Formula & Theory & Remark & Ni-Si bond length in the first product (bond formed by the reaction) [Å] & Mayer bond order (MBO) of the newly formed Ni–Si bond in the first product & Hirshfeld stockholder charge on the first product's nickel atom [e] \\
\hline
the gas-phase silylation Ni(CH2CHCH2)Cp + SiHCl3 → Ni(SiCl3)Cp + CH3CHCH2 & ωB97X-D3(BJ) & a ground state's spin is unsure & 2.29 & 0.92 & 0.21 \\